Simulation summary

[PBEsol] monoclinic InGa₃Al₂P₆ (C2, monoclinic): harmonic average of the effective mass of holes over crystal directions = 0.248 m_e, isotropic shear modulus μ (Hill approximation) = 46.07 GPa, polycrystalline Young's modulus (Hill) = 116.4 GPa, Voigt-Reuss-Hill Poisson ratio ν_VRH = 0.264, theoretical Vickers hardness (Hv, empirical model) = 6.957 GPa, longitudinal wave speed cL in a polycrystal = 6.220 km s⁻¹
[PBEsol] triclinic Li₄C₂S₅O (P1, triclinic): harmonic average of the effective mass of holes over crystal directions = 1.775 m_e
[PBE] Y5InN6 (C2/m): harmonic average of the effective mass of holes over crystal directions = 0.531 m_e
[revPBE] cubic Hf₂ZrN₄ (Fd-3m, cubic): harmonic average of the effective mass of holes over crystal directions = 0.622 m_e, energy of mixing ΔE_mix (reference states: Hf₃N₄ and Zr₃N₄, both in space group Fd-3m) = -12.69 meV per atom
[PBEsol] rhombohedral ordered ZnSn₀.₅Si₀.₅O₃ (R3, rhombohedral): harmonic average of the effective mass of holes over crystal directions = 2.148 m_e
[rev-vdW-DF2] HfSSe (P21/m): harmonic average of the effective mass of holes over crystal directions = 0.297 m_e
[PBEsol] orthorhombic ordered Sc₀.₆₂₅Al₀.₂₅In₀.₁₂₅N (Cmm2, orthorhombic): harmonic average of the effective mass of holes over crystal directions = 0.493 m_e, energy of mixing ΔE_mix (reference states: Sc₅Al₃N₈ and Sc₅In₃N₈, both in space group Cmm2) = 32.19 meV per atom
[PBE] cubic Sr₂ZrPbO₆ (Fm-3m, cubic) (remark: doubtful): harmonic average of the effective mass of holes over crystal directions = 1.300 m_e
[PBE] cubic Y₂CaSe₄ (Fd-3m, cubic): harmonic average of the effective mass of holes over crystal directions = 0.695 m_e
[r²SCAN] In5PAs4 (I-4m2) (remark: doubtful: the gap is so narrow that the bands may be inverted): harmonic average of the effective mass of holes over crystal directions = 0.051 m_e
[PBE] trigonal LiAgI₂O₆ (P3, trigonal): harmonic average of the effective mass of holes over crystal directions = 1.821 m_e, highest zone-center phonon frequency of the computed cell = 744.0 cm⁻¹
[GLLB-SC] orthorhombic GeSnSiN₄ (I2₁2₁2₁, orthorhombic) (remark: doubtful): harmonic average of the effective mass of holes over crystal directions = 2.490 m_e
[PBEsol] orthorhombic K₂NaAlAsP (Ima2, orthorhombic): harmonic average of the effective mass of holes over crystal directions = 2.284 m_e
[revPBE] CsSnI2Br perovskite (P4/mmm): harmonic average of the effective mass of holes over crystal directions = 0.048 m_e
[RPBE] paraelectric lithium niobate (remark: doubtful): harmonic average of the effective mass of holes over crystal directions = 0.854 m_e
[PBE+D3(BJ)] Mo2SSe3 (Cm), sheet, 3 layers: harmonic average of the effective mass of holes over crystal directions = 0.952 m_e
[PBEsol] trigonal Sn₂GeSeTe₂ (P3m1, trigonal): harmonic average of the effective mass of holes over crystal directions = 0.169 m_e
[LDA] orthorhombic ordered Mg₀.₅Cd₀.₅B₂H₈ (Cmm2, orthorhombic): harmonic average of the effective mass of holes over crystal directions = 1.907 m_e
[LDA] rhombohedral LiBiHfTiO₆ (R3, rhombohedral): harmonic average of the effective mass of holes over crystal directions = 2.096 m_e
[r²SCAN] tetragonal NaBiSO (I4₁md, tetragonal): harmonic average of the effective mass of holes over crystal directions = 0.333 m_e
[r²SCAN] 3R-molybdenum diselenide, sheet, 4-layer slab: harmonic average of the effective mass of holes over crystal directions = 0.845 m_e
[PBE] cubic ordered Cs₀.₅Rb₀.₅CdF₃ (Fm-3m, cubic) (remark: doubtful): harmonic average of the effective mass of holes over crystal directions = 1.014 m_e
[LDA] monoclinic MgCdZn₄O₆ (Cm, monoclinic): harmonic average of the effective mass of holes over crystal directions = 0.442 m_e, energy of mixing ΔE_mix (reference states: MgZn₂O₃ and CdZn₂O₃, both in space group Cmc21) = 7.643 meV per atom
[r²SCAN+D3(BJ)] monoclinic ZnPS₃ (C2/m, monoclinic), sheet, layer number N = 1: harmonic average of the effective mass of holes over crystal directions = 0.495 m_e